Calculated properties

intermetallic Co4Pt3Ni (Immm, orthorhombic) by MACE-MPA-0 (machine-learned potential) -> bulk modulus 228 GPa